Calculated properties

Nb(N(CH3)2)5/SiH3Cl thermal ALD of NbSi2 on Si-terminated NbSi2(10-12), doses: 10 Pa for 2 s then 100 Pa for 10 s, with 5 s purges / a mean-field microkinetic model on RPBE//rev-vdW-DF2 (worse than guessing on published processes) (remark: this model missed its lab check; growth from the precursor alone may be false; the model has no sink for the precursor's carbon, so any that stays limits growth; saturation is unsure, as dense layers rebuild the surface; no growth of NbSi2; that may be false, as this functional puts deposition too far uphill) / net Nb deposition per ALD cycle at 100 °C 0.00 atoms/nm² / net Si deposition per ALD cycle at 100 °C 0.00 atoms/nm² / net Nb deposition per ALD cycle at 200 °C 0.00 atoms/nm² / net Si deposition per ALD cycle at 200 °C 0.00 atoms/nm² / net Nb deposition per ALD cycle at 300 °C 0.00 atoms/nm² / net Si deposition per ALD cycle at 300 °C 0.00 atoms/nm²